DFT results

| Formula | Space group | Method | Remark | C<sub>44</sub> [GPa] | Maximum local spin moment [μ_B] | Hill-averaged Poisson ratio | Polycrystalline longitudinal sound velocity [km/s] | Polycrystalline shear wave velocity [km/s] | Elastic-constant Debye temperature T<sub>D</sub> [K] |
|---|---|---|---|---|---|---|---|---|---|
| cubic CoNiAl<sub>4</sub>O<sub>8</sub> | F-43m | DFT (PBEsol) | not the ground state | 105.2 | 2.454 | 0.346 | 8.195 | 3.975 | 629.7 |